| compound | space group | theory | average volume per atom [Å3/atom] |
|---|---|---|---|
| ScMgZn11 | C2/m | r2SCAN | 15.2 |